{"compound": "Zn diffusion along the Σ3(112)[1-10] symmetric tilt GB in fcc Rh", "method": "r2SCAN", "remark": "this method missed its lab check", "segregation energy from the energetically most favorable site in bulk rhodium (negative if exothermic) [eV]": -0.11}